Computed values

[HSE06, on r²SCAN+rVV10's cells] LiZnSb (F-43m): HSE06 energy gap variation ΔEg upon 1% in-plane stretching = -34 meV
[HSE06, on r²SCAN+rVV10's cells] half-Heusler LiZnAs: HSE06 energy gap variation ΔEg upon 1% in-plane stretching = -100 meV